Simulation summary

perovskite cell of 8 CaTiO3 units with co-substitution of 1 Ca by Na and 1 Ti by Nb, single stress-free SQS cell, P1, axes a_pc ≤ b_pc ≤ c_pc / PBEsol on r²SCAN+rVV10 geometries (remark: not checked against measurements) / average a-axis dynamical effective charge of calcium: 2.41 e / average Born effective charge of Ca along the b axis: 2.42 e / average Born effective charge of Ca along the c axis: 2.48 e / average a-axis dynamical effective charge of sodium: 1.11 e / average Born effective charge of Na along the b axis: 1.16 e / average Born effective charge of Na along the c axis: 1.06 e